| Compound | Space group | Case | Method | Result |
|---|---|---|---|---|
| FePtPdNi | R3m, rhombohedral | - | vdW-DF-cx | calculated bandgap 0.00 eV |
| MgSnO2 | P2_1/m, monoclinic | uniaxial strain ε = -0.5% along [010] | DFT (PBEsol) | reciprocal of the direction-averaged inverse hole effective mass 1.204 m_e; E_strained − E_unstrained 0.127 meV/atom; applied uniaxial stress (σ > 0 for tension) -0.315 GPa |